Simulation summary

compound & functional & heat of formation [eV/atom] \\
\hline
chalcopyrite-type BeSiP$_2$ & GGA-PBEsol & -0.39 \\